Calculated properties

We ran transition-state theory on HSE06-D3(BJ)//r2SCAN+rVV10 on the etch step *OH + *OH → *O + H2O(g) (H2O forming from OH and a neighbouring OH; once the site has reacted with 2 HCl) on tetragonal SrTiO3(001) exposing a bare TiO2 surface plane (A = 1.21 nm² per surface cell) (remark: not checked against measurements; the initial surface may have a lower form; the products lie above the transition state) and found that its log10 of the rate constant of crossing the barrier in s⁻¹ (25 °C) is -1.2, its log10 of the rate constant of crossing the barrier in s⁻¹ (250 °C) is 4.9 and its log10 of the rate constant of crossing the barrier in s⁻¹ (600 °C) is 8.0.

We ran transition-state theory on r2SCAN+rVV10 on the reaction Ga(CH3)3(g) → Ga(CH3)2* + CH3* (dissociative adsorption; Ga(CH3)2 goes to the N atom and CH3 to the Ga atom) at two bonded surface atoms (bare Ga and bare N) on clean GaN(10-10), with one Sc atom in the nearest like top site that isn't bonded to the site (1.32 nm² cell) (remark: this method missed its lab check on barriers) and found that its log10 of the rate constant of crossing the barrier in s⁻¹ (from the adsorbed state, 700 °C) is 11.9, its log10 of the rate constant of crossing the barrier in s⁻¹ (from the adsorbed state, 900 °C) is 12.0 and its log10 of the rate constant of crossing the barrier in s⁻¹ (from the adsorbed state, 1100 °C) is 12.1.

When the reaction O-B(OMe)2* + H2O → O-B(OH)(OMe)* + MeOH (co-reactant's ligand exchange; following O-H* + B(OMe)3 → O-B(OMe)2* + MeOH; the grafted B is bonded to one O of the surface) on α-cristobalite SiO2(101) with 4.9 single silanols per nm² (1.63 nm² cell) is calculated with transition-state theory on HSE06-D3(BJ)//r2SCAN+rVV10 with a CCSD(T) cluster correction (remark: r2SCAN+rVV10 missed its lab check on barriers; a higher saddle may lie on the way; the products lie above the transition state), the log10 of the rate constant of crossing the barrier in s⁻¹ (from the adsorbed state, 300 °C) is 3.8 and the log10 of the rate constant of crossing the barrier in s⁻¹ (from the adsorbed state, 400 °C) is 4.9.

We ran transition-state theory on ωB97M-V//r2SCAN+rVV10 on the reaction SiCl4(g) + H* → SiCl3* + HCl(g) (exchange with a surface group; the two bonds swap partners) at a surface Si atom on Si(001)-2x1:H (lateral cell area of 2.36 nm²) (remark: not checked against measurements; another reaction may be faster) and found that its log10 of the rate constant of crossing the barrier in s⁻¹ (from the adsorbed state, 800 °C) is 2.9 and its log10 of the rate constant of crossing the barrier in s⁻¹ (from the adsorbed state, 1000 °C) is 4.5.

When the reaction CH3(g) + H* → CH4(g) (abstraction by a radical) at a surface N adatom on H-covered AlN(0001)-2×2 with N adatoms (1.00 nm² cell) is calculated with transition-state theory on rev-vdW-DF2//r2SCAN+rVV10 (remark: r2SCAN+rVV10 missed its lab check on barriers; a higher saddle may lie on the way; an electron probably moves on adsorption; the barrier may be largely the molecule's release from another site; the surface has already gained unpaired spins), the log10 of the rate constant of crossing the barrier in s⁻¹ (from the adsorbed state, 1100 °C) is 10.3, the log10 of the rate constant of crossing the barrier in s⁻¹ (from the adsorbed state, 1350 °C) is 10.8 and the log10 of the rate constant of crossing the barrier in s⁻¹ (from the adsorbed state, 1600 °C) is 11.1.

When the reaction Ga(C2H5)3(g) → Ga(C2H5)2* + C2H5* (dissociative adsorption) at two bonded surface atoms (bare Ge and bare Ge) on H/Ge(110) surface, H-covered everywhere but the reaction site (lateral cell area of 1.36 nm²) is calculated with transition-state theory on rev-vdW-DF2//r2SCAN+rVV10 (remark: r2SCAN+rVV10 missed its lab check on barriers; a lower path may exist), the log10 of the rate constant of crossing the barrier in s⁻¹ (from the adsorbed state, 300 °C) is 10.3, the log10 of the rate constant of crossing the barrier in s⁻¹ (from the adsorbed state, 400 °C) is 10.7 and the log10 of the rate constant of crossing the barrier in s⁻¹ (from the adsorbed state, 500 °C) is 10.9.

When the etch step *RuO2 + *F → RuO2F(g) (the Ru is an adatom, and takes F from the terrace) on Ru(10-10) with 1.1 F per nm² on its terrace (0.92 nm² cell) is calculated with transition-state theory on RPBE//r2SCAN+rVV10 (remark: not checked against measurements; its electronic state is in doubt; r2SCAN+rVV10's magnetism here may be an artefact; the products lie above the transition state), the log10 of the rate constant of crossing the barrier in s⁻¹ (25 °C) is 1.6, the log10 of the rate constant of crossing the barrier in s⁻¹ (250 °C) is 6.3 and the log10 of the rate constant of crossing the barrier in s⁻¹ (600 °C) is 8.8.

When the reaction O-H* + O-Ta(NtBu)(NEt2)2* → (O)2Ta(NtBu)(NEt2)* + HNEt2 (later ligand exchange; following O-H* + Ta(NtBu)(NEt2)3 → O-Ta(NtBu)(NEt2)2* + HNEt2; the grafted Ta is bonded to one O and one OH of the surface) on hydroxylated hexagonal-phase La2O3 (0001) (OH coverage = 10.0 nm⁻²) (lateral cell area of 1.20 nm²) is calculated with transition-state theory on ωB97M-V//r2SCAN+rVV10 (remark: r2SCAN+rVV10 missed its lab check on barriers; may be largely strain; other bonds change too; the products lie above the transition state), the log10 of the rate constant of crossing the barrier in s⁻¹ (100 °C) is 6.7, the log10 of the rate constant of crossing the barrier in s⁻¹ (200 °C) is 7.9, the log10 of the rate constant of crossing the barrier in s⁻¹ (300 °C) is 8.7 and the log10 of the rate constant of crossing the barrier in s⁻¹ (400 °C) is 9.2.

When the reaction O-H* + O-Sn(OH)3* → (O)2Sn(OH)2* + H2O (condensation; following O-H* + SnCl4 → O-SnCl3* + HCl and then O-SnCl3* + H2O → O-SnCl2(OH)* + HCl and then O-SnCl2(OH)* + H2O → O-SnCl(OH)2* + HCl and then O-SnCl(OH)2* + H2O → O-Sn(OH)3* + HCl; the grafted Sn is bonded to one O and two OH of the surface) on hydroxylated α-Al2O3(0001) (15.3 bridging OH nm⁻²) (lateral cell size 1.37 nm²) is calculated with transition-state theory on rev-vdW-DF2//r2SCAN+rVV10 (remark: not checked against measurements; a higher saddle may lie on the way; the products lie above the transition state), the log10 of the rate constant of crossing the barrier in s⁻¹ (100 °C) is 6.1, the log10 of the rate constant of crossing the barrier in s⁻¹ (200 °C) is 7.4, the log10 of the rate constant of crossing the barrier in s⁻¹ (300 °C) is 8.2 and the log10 of the rate constant of crossing the barrier in s⁻¹ (400 °C) is 8.8.

We ran transition-state theory on ωB97M-V//r2SCAN+rVV10 on the etch step (*N)SiF3 + HF(g) + HF(g) → *NH + HF(g) + SiF4(g) (HF breaking the last Si-N back bond, with a second HF as the proton's relay; once the site has reacted with 2 HF) on amorphous Si3N4 with 4.3 NH2 and 4.3 NH per nm² (bonded neighbors of one Si in the initial state: F (1.58 Å), F (1.58 Å), F (1.58 Å), N (1.67 Å), lateral cell area 1.16 nm²) (remark: r2SCAN+rVV10 missed its lab check on barriers; a higher saddle may lie on the way; its edge-sharing tetrahedra may be unusually reactive; one patch of a glass that a learned potential made; one site of one small amorphous model; the products lie above the transition state; the surface is metastable, as it has a lower form) and found that its log10 of the rate constant of crossing the barrier in s⁻¹ (from the adsorbed state, 25 °C) is -11.5, its log10 of the rate constant of crossing the barrier in s⁻¹ (from the adsorbed state, 250 °C) is -1.5 and its log10 of the rate constant of crossing the barrier in s⁻¹ (from the adsorbed state, 600 °C) is 3.8.

We ran transition-state theory on rev-vdW-DF2//r2SCAN+rVV10 on the reaction AsH2C(CH3)3(g) → AsHC(CH3)3* + H* (dissociative adsorption; AsHC(CH3)3 goes to the In atom and H to the Sb atom) at two bonded surface atoms (bare In and bare Sb) on clean InSb(110) (1.80 nm² cell) (remark: r2SCAN+rVV10 missed its lab check on barriers) and found that its log10 of the rate constant of crossing the barrier in s⁻¹ (from the adsorbed state, 300 °C) is 2.5, its log10 of the rate constant of crossing the barrier in s⁻¹ (from the adsorbed state, 400 °C) is 4.0 and its log10 of the rate constant of crossing the barrier in s⁻¹ (from the adsorbed state, 500 °C) is 5.2.

We ran transition-state theory on HSE06-D3(BJ)//r2SCAN+rVV10 on the ligand transfer O* + PF5 → O-PF4* + F*, which hands F to a top Zn atom (originally bonded to 3 O) on clean (10-10) facet of wurtzite-structure ZnO (A = 1.34 nm² per surface cell) (remark: not checked against measurements) and found that its log10 of the rate constant of crossing the barrier in s⁻¹ (from the adsorbed state, 150 °C) is 6.8, its log10 of the rate constant of crossing the barrier in s⁻¹ (from the adsorbed state, 250 °C) is 8.0 and its log10 of the rate constant of crossing the barrier in s⁻¹ (from the adsorbed state, 350 °C) is 8.8.

We ran transition-state theory on RPBE//r2SCAN+rVV10 on the reaction F* + SiMe3* → SiMe3F (ligand's removal by a reducing agent's fragment; following SiMe3F → SiMe3* + F*; the grafted Si is bonded to three Co of the surface) on adsorbate-free Co(0001) (lateral cell area of 0.84 nm²) (remark: not checked against measurements; a lower path may exist) and found that its log10 of the rate constant of crossing the barrier in s⁻¹ (100 °C) is 1.6, its log10 of the rate constant of crossing the barrier in s⁻¹ (200 °C) is 4.0, its log10 of the rate constant of crossing the barrier in s⁻¹ (300 °C) is 5.5 and its log10 of the rate constant of crossing the barrier in s⁻¹ (400 °C) is 6.6.

We ran transition-state theory on HSE06-D3(BJ)//r2SCAN+rVV10 on the reaction AsH3(g) → AsH2* + H* (dissociative adsorption; AsH2 goes to the B atom and H to the Ge atom) at the two atoms of one dimer (bare Ge and bare B) on bare Ge(001)-2×1 surface (lateral cell area of 2.56 nm²) (remark: r2SCAN+rVV10 missed its lab check on barriers) and found that its log10 of the rate constant of crossing the barrier in s⁻¹ (from the adsorbed state, 300 °C) is 7.2, its log10 of the rate constant of crossing the barrier in s⁻¹ (from the adsorbed state, 400 °C) is 8.1 and its log10 of the rate constant of crossing the barrier in s⁻¹ (from the adsorbed state, 500 °C) is 8.7.

When the reaction CH3* + H* → CH4(g) (recombinative desorption) at two bonded surface atoms (In-CH3 and As-H) on InAs (110) surface, otherwise clean (lateral cell area of 1.57 nm²) is calculated with transition-state theory on HSE06-D3(BJ)//r2SCAN+rVV10 (remark: r2SCAN+rVV10 missed its lab check on barriers), the log10 of the rate constant of crossing the barrier in s⁻¹ (400 °C) is 1.3, the log10 of the rate constant of crossing the barrier in s⁻¹ (550 °C) is 3.4 and the log10 of the rate constant of crossing the barrier in s⁻¹ (700 °C) is 4.9.

When the reaction O-H* + O-Ta(NtBu)(NEt2)2* → (O)2Ta(NtBu)(NEt2)* + HNEt2 (later ligand exchange; following O-H* + Ta(NtBu)(NEt2)3 → O-Ta(NtBu)(NEt2)2* + HNEt2; the grafted Ta is bonded to two O and one OH of the surface) on hydroxylated monoclinic HfO2(001), with 7.6 bridging OH per nm² (1.06 nm² cell) is calculated with transition-state theory on HSE06-D3(BJ)//r2SCAN+rVV10 (remark: r2SCAN+rVV10 missed its lab check on barriers; the products lie above the transition state), the log10 of the rate constant of crossing the barrier in s⁻¹ (100 °C) is -1.2, the log10 of the rate constant of crossing the barrier in s⁻¹ (200 °C) is 1.8, the log10 of the rate constant of crossing the barrier in s⁻¹ (300 °C) is 3.7 and the log10 of the rate constant of crossing the barrier in s⁻¹ (400 °C) is 5.1.

We ran transition-state theory on r2SCAN+rVV10 on the reaction F* + H* → HF(g) (recombinative desorption) at two neighbouring top atoms (Ge-F and Ge-H) on H/Si(111) surface, H-covered everywhere but the reaction site (lateral cell area of 1.15 nm²) (remark: this method missed its lab check on barriers; a state with two lone dangling bonds may have a lower, spin-polarized form; the products lie above the transition state) and found that its log10 of the rate constant of crossing the barrier in s⁻¹ (400 °C) is -0.3, its log10 of the rate constant of crossing the barrier in s⁻¹ (600 °C) is 2.8, its log10 of the rate constant of crossing the barrier in s⁻¹ (800 °C) is 4.7 and its log10 of the rate constant of crossing the barrier in s⁻¹ (1000 °C) is 6.1.

When the reaction CH3* + H* → CH4(g) (recombinative desorption) at neighbouring atoms of two dimers in one row (Ge-CH3 and Sn-H) on otherwise clean Ge(001)-2×1 (2.56 nm² cell) is calculated with transition-state theory on rev-vdW-DF2//r2SCAN+rVV10 (remark: r2SCAN+rVV10 missed its lab check on barriers), the log10 of the rate constant of crossing the barrier in s⁻¹ (300 °C) is -4.8, the log10 of the rate constant of crossing the barrier in s⁻¹ (400 °C) is -2.1 and the log10 of the rate constant of crossing the barrier in s⁻¹ (500 °C) is -0.1.

When the ligand transfer F* + SiH2Cl2 → Cl* + SiH2FCl, which hands Cl to a top Ga atom (originally bonded to 3 F and 2 O) on fluorinated β-Ga2O3(010), with 11.6 F per nm² (1.37 nm² cell) is calculated with transition-state theory on ωB97M-V//r2SCAN+rVV10 (remark: r2SCAN+rVV10 missed its lab check on barriers; a lower path may exist; the surface is metastable, as it has a lower form), the log10 of the rate constant of crossing the barrier in s⁻¹ (from the adsorbed state, 150 °C) is 12.0.

When the reaction N2H4 → NHNH2* + H* (dissociative adsorption) on adsorbate-free Cu(110) (lateral cell area of 1.08 nm²) is calculated with transition-state theory on r2SCAN+rVV10 (remark: this method missed its lab check on barriers), the log10 of the rate constant of crossing the barrier in s⁻¹ (from the adsorbed state, 100 °C) is 1.2, the log10 of the rate constant of crossing the barrier in s⁻¹ (from the adsorbed state, 200 °C) is 3.7, the log10 of the rate constant of crossing the barrier in s⁻¹ (from the adsorbed state, 300 °C) is 5.4 and the log10 of the rate constant of crossing the barrier in s⁻¹ (from the adsorbed state, 400 °C) is 6.5.

When the reaction Cl* + H* → HCl(g) (recombinative desorption) at two bonded surface atoms (Ga-Cl and As-H) on GaAs (110) surface, otherwise clean (lateral cell area of 1.35 nm²) is calculated with transition-state theory on HSE06-D3(BJ)//r2SCAN+rVV10 (remark: r2SCAN+rVV10 missed its lab check on barriers), the log10 of the rate constant of crossing the barrier in s⁻¹ (400 °C) is 2.9, the log10 of the rate constant of crossing the barrier in s⁻¹ (550 °C) is 4.8 and the log10 of the rate constant of crossing the barrier in s⁻¹ (700 °C) is 6.1.

When the etch step (*NH)2(*O)Si(OH) + HF(g) → (*NH)2(*O)SiF + H2O(g) (HF replacing OH) on a-Si2N2O slab carrying 1.7 NH2, 3.4 OH and 3.4 NH per nm² of surface (1.18 nm² slab cell, reaction at the Si with starting bonds of 1.62 and 1.66 Å to O and 1.70 and 1.73 Å to N, of which the 1.62 Å one is cleaved) is calculated with transition-state theory on r2SCAN+rVV10 (remark: this method missed its lab check on barriers; its edge-sharing tetrahedra may be unusually reactive; one patch of a glass that a learned potential made; one site of one small amorphous model; the surface is metastable, as it has a lower form), the log10 of the rate constant of crossing the barrier in s⁻¹ (from the adsorbed state, 25 °C) is -12.6, the log10 of the rate constant of crossing the barrier in s⁻¹ (from the adsorbed state, 250 °C) is -1.9 and the log10 of the rate constant of crossing the barrier in s⁻¹ (from the adsorbed state, 600 °C) is 3.8.

When the etch step (*Si)CH3 + *Si-H → *Si-*Si + CH4(g) (CH4 leaving, with a neighbour's H; once the site has reacted with 2 H2) on H-terminated 4H-SiC(000-1) (one H per surface C atom) (0.98 nm² slab model) is calculated with transition-state theory on rev-vdW-DF2//r2SCAN+rVV10 (remark: r2SCAN+rVV10 missed its lab check on barriers; on the hexagonally stacked one of this polytype's two terraces), the log10 of the rate constant of crossing the barrier in s⁻¹ (25 °C) is -4.6, the log10 of the rate constant of crossing the barrier in s⁻¹ (250 °C) is 3.4 and the log10 of the rate constant of crossing the barrier in s⁻¹ (600 °C) is 7.7.